With r2SCAN, we obtain for Zr3Pt in #223 a shear modulus of 30 GPa and a Young's modulus of 84 GPa.
With r2SCAN, we obtain for the (100) CrTiN2 surface in #141 a work function of 3.26 eV.
With r2SCAN, we obtain for Y16InSi11 in #81 an energy of formation of -0.79 eV per atom.
Calculations on the (111) Hf2Ru4SnSi surface in #123 with r2SCAN yield a work function of 3.75 eV.